{"formula": "Mg6In2Ga", "sg": "P-62m", "case": "neutral carbon interstitial, relative to the pure elements, supercell of 27 atoms", "xc": "optPBE-vdW", "remark": "doubtful: it includes the strain energy of another functional's geometry", "defect formation enthalpy ΔHf [eV]": 1.78}
{"formula": "Ti4Ir3", "sg": "P-1", "case": "neutral titanium vacancy (site 5 of 5), 28-atom cell, Ti-rich growth conditions", "xc": "PET-OMat-S (machine-learned potential)", "defect formation enthalpy ΔHf [eV]": 2.40}
{"formula": "HfSn4S6Se4", "sg": "P3m1", "case": "neutral sulfur vacancy (site 4 of 6), relative to the pure elements, supercell of 45 atoms", "xc": "HSE06+D3(BJ)", "remark": "doubtful: it includes the strain energy of another functional's geometry", "defect formation enthalpy ΔHf [eV]": 1.90}
{"formula": "GaAlBP3", "sg": "P3m1", "case": "neutral boron antisite on the gallium site, relative to the pure elements, supercell of 54 atoms", "xc": "DFT (r2SCAN)", "defect formation enthalpy ΔHf [eV]": 0.45}
{"formula": "Mg2AuGaSe4", "sg": "I-42m", "case": "neutral magnesium antisite on the gold site, relative to the pure elements, supercell of 32 atoms", "xc": "hybrid DFT (HSE06)", "remark": "doubtful: it includes the strain energy of another functional's geometry", "defect formation enthalpy ΔHf [eV]": -0.99}
{"formula": "Y3PtPd2In3", "sg": "P31m", "case": "neutral palladium vacancy, relative to the pure elements, supercell of 27 atoms", "xc": "hybrid DFT (HSE06)", "remark": "doubtful: it includes the strain energy of another functional's geometry", "defect formation enthalpy ΔHf [eV]": 2.54}
{"formula": "Cd4SSeTe2", "sg": "P-4m2", "case": "neutral tellurium antisite on the selenium site, relative to the pure elements, supercell of 32 atoms", "xc": "MACE-MPA-0 (machine-learned potential)", "defect formation enthalpy ΔHf [eV]": 0.27}
{"formula": "MgPd3In3", "sg": "R-3m", "case": "neutral palladium vacancy, relative to the pure elements, supercell of 28 atoms", "xc": "hybrid DFT (HSE06)", "remark": "doubtful: it includes the strain energy of another functional's geometry", "defect formation enthalpy ΔHf [eV]": 1.47}
{"formula": "Ti4TaV3Si8", "sg": "Pmm2", "case": "neutral vanadium antisite on the titanium site (site 4 of 4), relative to the pure elements, supercell of 32 atoms", "xc": "r²SCAN+SOC", "remark": "doubtful: it includes the strain energy of another functional's geometry", "defect formation enthalpy ΔHf [eV]": 0.44}
{"formula": "Cu2BiInSe4", "sg": "I-42m", "case": "neutral selenium vacancy, relative to the pure elements, supercell of 32 atoms", "xc": "MACE-MPA-0 (machine-learned potential)", "defect formation enthalpy ΔHf [eV]": 1.35}
{"formula": "MgCd6ZnSe8", "sg": "P-42m", "case": "neutral Cd vacancy (site 1 of 3), 32-atom cell, from the pure elements", "xc": "DFT (LDA)", "remark": "doubtful: it includes the strain energy of another functional's geometry", "defect formation enthalpy ΔHf [eV]": 3.66}
{"formula": "In3GaAl3P7", "sg": "Cm", "case": "neutral phosphorus vacancy (site 3 of 7), relative to the pure elements, supercell of 42 atoms", "xc": "DFT (r2SCAN)", "defect formation enthalpy ΔHf [eV]": 4.21}